{"compound": "Ru2MgSr6O12", "space_group": "C2/m, #12", "method": "DFT-r2SCAN", "field gradient Vzz (Mg) [×10²¹ V/m²]": -0.93, "field gradient's asymmetry (Mg)": 0.09, "quadrupole coupling size (Mg) [MHz]": 4.46, "highest NQR line (Mg) [MHz]": 1.33, "field gradient Vzz (Ru) [×10²¹ V/m²]": 1.49, "field gradient's asymmetry (Ru)": 0.44}